Crystal  Space group  Theory  Unit cell dimension a [Å]  Length of lattice vector b [Å]  Length of lattice vector c [Å]  Mass density [g/cc]  Average distance from each atom to its closest neighbor [Å]  d$_{min}$(S–first shell) [Å]
Ni$_{2}$OSI$_{2}$  Pmm2, #25  rev-vdW-DF2  3.555  4.009  8.846  5.522  2.349  2.244